Simulation summary

formula; space group; theory; heat of formation [eV/atom]
AuRb3CsICl2; Pm; TM; -1.43
Cu3C; P6_322; PBEsol; 0.59
LaY3PSbBi2; Pm; r2SCAN; -1.37
In2Ni; Fm-3m; HSE06; -0.20